formula, symmetry, system, functional, remark, average DOS within approximately ±0.4 eV of the Fermi level [states/eV per atom]
MoReS3Se, Pmm2, "Bi substituting for Re (next to 4 S and 2 Se), 1 in 4", HISS, -, 0.181
Y4AsSe3, Pm-3m, "Te substituting for Se, 1 in 12", HISS, -, 0.379
Zr3MoSi2, Pmc21, -, r²SCAN+SOC, -, 0.659
SrLa2Cu3Ag3, P-62m, -, rMS-RPBEl, -, 0.612
Sc3Pd2Al3Si, P31m, -, OFR2, -, 0.466
Zr3Ti2Pt3, P63/mcm, "neutral zirconium-on-platinum antisite, 32 atoms/cell", r²SCAN, -, 0.902
ScSe5, Cmcm, "selenium-site tellurium (3-fold site), 1/30 substitution", r²SCAN, doubtful, 0.316
La2Co2BC3, P1, -, HSE, "doubtful: the average over energy may be far from the value at the Fermi level itself, and can even change the other way", 0.301